Calculations on Cu₄O₆PbSr [C2/m, #12] (-4.5% uniaxial strain along [100], other dimensions held) with PBEsol yield a calculated band gap of 0.00 eV.
Calculations on Ni₇Sb [Fm3̄m, #225] with rSCAN yield a calculated band gap of 0.00 eV.
Calculations on PbRuO3 [Pnma] (at 8 GPa) with HSE06 yield a calculated band gap of 0.00 eV.
When FeNbO6Sr2 (cubic double perovskite, Fm-3m) is measured, the band gap is 2.06 eV. Calculations on FeNbO₆Sr₂ [C2/m, #12] with r2SCAN (remark: not the ground state) yield a calculated band gap of 1.01 eV.